Calculated properties

Q: What does GGA-PBEsol give for MgCdSeS (Pmm2) (-0.75% biaxial strain in the (001) plane)?
A: The elastic strain energy is 1.118 meV atom⁻¹ and the mean in-plane stress σ$_∥$ (positive = tensile) is -1.074 GPa.